Calculated properties

We ran PBEsol on layered hexagonal phase of AlN containing zinc at 8.33% and silicon at 8.33% of the cation sites, constrained to stay flat (clamped to the wurtzite phase's (0001) plane at -1% biaxial strain, one quasi-random Al40Zn4Si4N48 cell) (remark: the same calculation in HSE06 missed its lab check) and found that its calculated band gap (counting any defect levels) is 3.1 eV.
When P42/nmc ZrO₂ containing 3.12 cation% Ca, compensating O vacancies on 1.56% and further uncompensated O vacancies on 1.56% of the O sites (stress-free, one quasi-random Zr31CaO62 cell) is calculated with HSE06 (remark: not checked against measurements), the calculated band gap (counting any defect levels) is 2.2 eV.
We ran HSE06 on r2SCAN+rVV10 geometries on Sr-doped polar orthorhombic HfO₂ (Pca2₁) with Sr on 3.12% of cation sites and charge-compensating vacancies on 1.56% of O sites (clamped to the polar phase's (111) plane at +3% biaxial strain, in its own lowest orientation, one quasi-random Hf31SrO63 cell) (remark: not checked against measurements) and found that its calculated band gap (counting any defect levels) is 5.3 eV.
When In-doped wurtzite Al₀.₆₇Sc₀.₃₃N with In on 4.17% of cation sites (stress-free, one quasi-random Al30Sc16In2N48 cell) is calculated with r²SCAN (remark: the same calculation in HSE06 missed its lab check), the calculated band gap (counting any defect levels) is 3.8 eV.